Relaxed structures from a DFT study of a free-standing 1.46 nm thick (110) film of PtAl2 (Fm-3m); 7 atomic layers

They can include metastable forms, forms that only their symmetry keeps from distorting, and reference structures, such as a clean host or a free molecule. Many lattices were held, and may come from another functional.

A film (14 Al and 7 Pt atoms), relaxed in PBEsol:
21
Lattice="4.172 0 0 0 5.9 0 0 0 27.5" pbc="T T F"
Al 0 1.554 7.598
Pt 2.086 2.95 7.59
Al 0 4.346 7.598
Pt 0 0 9.552
Al 2.086 1.476 9.612
Al 2.086 4.425 9.612
Al 0 1.473 11.661
Pt 2.086 2.95 11.676
Al 0 4.427 11.661
Pt 0 0 13.75
Al 2.086 1.465 13.75
Al 2.086 4.435 13.75
Al 0 1.473 15.839
Pt 2.086 2.95 15.824
Al 0 4.427 15.839
Pt 0 0 17.948
Al 2.086 1.476 17.888
Al 2.086 4.425 17.888
Al 0 1.554 19.902
Pt 2.086 2.95 19.91
Al 0 4.346 19.902

A film (14 Al and 7 Pt atoms), relaxed in r2SCAN:
21
Lattice="4.172 0 0 0 5.9 0 0 0 27.5" pbc="T T F"
Al 0 1.56 7.601
Pt 2.086 2.95 7.577
Al 0 4.34 7.601
Pt 0 0 9.543
Al 2.086 1.483 9.604
Al 2.086 4.417 9.604
Al 0 1.467 11.661
Pt 2.086 2.95 11.672
Al 0 4.433 11.661
Pt 0 0 13.75
Al 2.086 1.468 13.75
Al 2.086 4.432 13.75
Al 0 1.467 15.839
Pt 2.086 2.95 15.828
Al 0 4.433 15.839
Al 2.086 1.483 17.896
Al 2.086 4.417 17.896
Pt 0 0 17.957
Al 0 1.56 19.899
Pt 2.086 2.95 19.923
Al 0 4.34 19.899
